DFT (LDA) gives the (110) surface of orthorhombic TaTiSi₄ (F222, orthorhombic) (6.2 Å film) (remark: doubtful: it includes the strain energy of another functional's geometry) a surface energy of 2.91 J/m2.
RPBE gives the (101) surface of tetragonal Pb₂Rh (I4/mcm, tetragonal) (11.0 Å film) (remark: doubtful: it includes the strain energy of another functional's geometry) a surface energy of 0.39 J/m2.